At the BLYP level, Sb(P) in GaAl4P4As (I-4, no. 82) (on 1 of 16 sublattice sites) shows a calculated largest energy gap near the Fermi level of 1.657 eV and a calculated energy of the lowest unoccupied state relative to the highest occupied state of 1.657 eV.
At the HSE06 hybrid DFT level, a neutral Te interstitial in SrLaAgS2Te (Cmcm) (36-atom cell) shows a calculated largest energy gap near the Fermi level of 1.792 eV and a calculated energy of the lowest unoccupied state relative to the highest occupied state of 1.792 eV.